{"compound": "AlLiGeSiN4", "space_group": "No. 82", "method": "r²SCAN", "magnetic moment [μB/atom]": 0.0}